First-principles data

Task: estimate the HSE06 on r2SCAN geometries result for an O atom (bonded to 4 In; 3.03 Å from the defect) (the lower in coupling of 2 such) at an O vacancy holding one H (charge +1; as H on metal; the missing O was bonded to 3 In and 1 Zn; nearest metals In at 2.0 Å, Zn at 2.5 Å, In at 2.6 Å, In at 2.8 Å and In at 3.0 Å) in In-Zn-O in the amorphous phase (In:Zn at. ratio 5:1) (remark: such values missed their lab check; a learned potential made the glass).
Answer: quadrupole coupling C_Q of ¹⁷O 1.25 MHz